Computed values

r2SCAN gives Heusler TiMnCo2 (Fm-3m) a theoretical band gap Eg of 0.00 eV.
r2SCAN predicts that Na2TiWO4 (Pmma) has a bulk modulus B of 170 GPa.